First-principles data

Formula & Case & Theory & Remark & Vacuum level of the positively polarized surface relative to the negatively polarized surface [eV] \\
\hline
freestanding (001)-oriented HfO2 thin film 6 cation layers thick, cut from the ferroelectric orthorhombic Pca2_1 phase & polar along c, each face carrying 4 H2O per 26 Å² cell, with 1 H⁺ fewer on the positive face and 1 more on the negative face & r²SCAN+rVV10 & not checked against measurements; some molecules are loosely bound and turn easily; sensitive to the arrangement of H & -0.06 \\